Simulation summary

Calculations on HFeSe2 (space group P-1, no. 2) with DFT-PBEsol yield an atomic volume of 16.0 Å^3/atom. Calculations on TiO2 (space group P4_2/nmc, no. 137) (lattice fixed to that of HfO2) with GW (G0W0 from PBE) yield a calculated band gap of 2.97 eV. In experiments on TiO2 (TiO2(B)), the band gap is 3.0 eV (n-type). Calculations on Ba2OS (space group R-3m) with PBE+D3(BJ) yield an atomic volume of 27.0 Å^3/atom. With DFT-PBE, we obtain for TaFe6In6 (space group P6/mmm) an atomic volume of 16.9 Å^3/atom.